Calculated properties

PBEsol on r²SCAN+rVV10 geometries gives a vacuum-separated ZrO2 (-111) slab containing 6 cation layers and constructed from the monoclinic structure (space group P21/c) (H2O-covered faces (2 per face), doped with 2 Al on Zr sites and 1 O vacancy per 44 Å² cell, dopants one cation layer below the surface) (remark: the same calculation in r2SCAN+rVV10 missed its lab check) a ΔE_seg vs. mid-slab site (< 0 if segregation is favored) of -0.408 eV per Al.